Computed values

We ran r2SCAN on the BaMg2Si2O7(110) surface [C2/c, #15] (top layer half a layer of O, then O) and found that its position of filled surface states above the valence band edge is 1.15 eV, its depth of empty surface states below the conduction band minimum is 0.13 eV and its direction-averaged surface stress (tensile positive) is 0.0 N/m.
When the langasite-type Ca3Al3NbSi2O14(10-10) surface (top layer O, then Ca) is calculated with r2SCAN, the position of filled surface states above the valence band edge is 1.10 eV and the direction-averaged surface stress (tensile positive) is -1.7 N/m.
We ran r2SCAN on the delafossite LaCuO2(11-20) surface [R-3m, #166] (top layer LaCuO2, then LaCuO2) and found that its position of filled surface states above the valence band edge is 0.40 eV, its depth of empty surface states below the conduction band minimum is 0.11 eV and its direction-averaged surface stress (tensile positive) is -0.3 N/m.
When the (01-12) surface of KIrF6 [R-3] (ending in F over F) is calculated with r2SCAN, the position of filled surface states above the valence band edge is 0.32 eV and the direction-averaged surface stress (tensile positive) is 0.2 N/m.
We ran r2SCAN on the In7GeIrO8(110) surface [F-43m, #216] (top layer half a layer of In4O2, then O) and found that its position of filled surface states above the valence band edge is 0.26 eV and its direction-averaged surface stress (tensile positive) is -0.1 N/m.
When the TiVO4(10-1) surface [P2_1/c, #14] (top layer 2 O, then TiV) is calculated with r2SCAN+U, the position of filled surface states above the valence band edge is 0.68 eV and the direction-averaged surface stress (tensile positive) is 0.5 N/m.
When the (110) surface of Na2SrMg(PO4)2 [C2/c] (ending in O (out of NaPO2) over O, NaPO, NaPO (out of NaPO2) and O) is calculated with r2SCAN, the position of filled surface states above the valence band edge is 1.08 eV, the depth of empty surface states below the conduction band minimum is 0.94 eV and the direction-averaged surface stress (tensile positive) is 0.6 N/m.
When the Sr2Ca(BO3)2(001) surface [C2/m, #12] (top layer Sr, then 2 O) is calculated with r2SCAN, the position of filled surface states above the valence band edge is 0.21 eV and the direction-averaged surface stress (tensile positive) is 0.0 N/m.
We ran r2SCAN+rVV10 on the (10-11) surface of KSmS2 [R-3m] (ending in half a plane of K over S) (remark: 4f levels left out) and found that its position of filled surface states above the valence band edge is 0.19 eV and its direction-averaged surface stress (tensile positive) is 0.3 N/m.
We ran r2SCAN+rVV10 on the Ba2TmInSe5(100) surface [Cmc2_1, #36] (top layer half a layer of Ba2TmInSe5, then Ba2TmInSe5) (remark: 4f levels left out) and found that its position of filled surface states above the valence band edge is 0.26 eV and its direction-averaged surface stress (tensile positive) is 0.3 N/m.
We ran r2SCAN on the La(H2PO2)3(001) surface [P-1, #2] (top layer O, then H2P and H) and found that its position of filled surface states above the valence band edge is 0.52 eV and its direction-averaged surface stress (tensile positive) is 0.1 N/m.
When the (001) surface plane of warwickite-type MgGaO(BO3) (top layer half a layer of O, then Ga) is calculated with r2SCAN, the position of filled surface states above the valence band edge is 0.15 eV and the direction-averaged surface stress (tensile positive) is 0.8 N/m.
When the SrAu2P4(001) surface [Fddd, #70] (top layer half a layer of Sr, then AuP2) is calculated with r2SCAN, the position of filled surface states above the valence band edge is 0.11 eV and the direction-averaged surface stress (tensile positive) is -1.0 N/m.
When the SrEr2O4(100) surface [Pnma, #62] (top layer half a layer of Sr, then O) is calculated with r2SCAN (remark: 4f levels left out), the position of filled surface states above the valence band edge is 0.23 eV, the depth of empty surface states below the conduction band minimum is 1.45 eV and the direction-averaged surface stress (tensile positive) is 0.3 N/m.
When the (011) surface plane of SrCuO2(O2) [P-1, #2] (top layer O, then SrO) is calculated with r2SCAN, the position of filled surface states above the valence band edge is 0.10 eV and the direction-averaged surface stress (tensile positive) is 0.0 N/m.
When the B3 MgS(110) surface (top layer MgS, then MgS) is calculated with r2SCAN, the position of filled surface states above the valence band edge is 0.23 eV and the direction-averaged surface stress (tensile positive) is 0.0 N/m.